First-principles data

Compound  Symmetry  experimental value  Theory  Remark  Density [g/cm³]
MgAgAs-type YbPdSb  -  -  r2SCAN meta-GGA  -  9.40
Ag1 Au1 La1 Mg1  F-43m  -  r2SCAN meta-GGA  -  8.36
ordered SrAu2In1.5Al0.5  P-4m2  -  r2SCAN meta-GGA  -  9.17
Ba1 F5 V1  C2/c  -  r2SCAN+U  -  3.73
AgMn(SO4)2  C2/m  -  r2SCAN+U  -  3.92
Na1 O13 Ti8  P1  -  r2SCAN+U  -  4.00
SrGeP  P4/nmm  -  r2SCAN+rVV10  -  4.08
In1 La2 Sn1  Imma  -  r2SCAN meta-GGA  -  7.03
Ga1 In2 Te4  I-42m  -  r2SCAN+rVV10  elastically unstable  5.56
C3H10N2TeZn  Pbcm  -  r2SCAN+rVV10  -  2.54
Co1 Fe2 Zr3  P4/mmm  -  r2SCAN meta-GGA  -  7.47
Mo1 O6 Ta1 V1  P-31c  -  r2SCAN+U  -  7.06
LaAg(SeO4)2  P-3m1  -  r2SCAN meta-GGA  -  4.41
Ba1 Ca1 O6 Sn1 Zr1  F-43m  -  r2SCAN meta-GGA  -  5.75
Al5 Ga6 Y1  Cmmm  -  r2SCAN meta-GGA  -  5.03
F8 Np1 Rb3  I4/mmm  -  r2SCAN meta-GGA  -  4.67
O4 Sb1 V1  Pnna  O4 Sb1 V1 (P42/mnm): density = 5980 kg/m³  r2SCAN meta-GGA  elastically unstable  5.24
La2Rh3ZnAs4  P-4m2  -  r2SCAN meta-GGA  -  8.34
Ag1 Ba2 Mo1 O6  C2/m  -  r2SCAN meta-GGA  -  6.61
MgPd4Zn5  P4/mmm  -  r2SCAN meta-GGA  elastically unstable  8.91
Bi2 La1 Rh2  P4/nmm  -  r2SCAN meta-GGA  -  10.7
Sb2 Zn3  C2/m  Sb2 Zn3 (orthorhombic): density = 6.33 g/cm³  r2SCAN+rVV10  -  5.91
La3 N6 W2  I4/mmm  -  r2SCAN meta-GGA  elastically unstable  8.99
Co4 Hf1 In1  F-43m  -  r2SCAN meta-GGA  -  10.6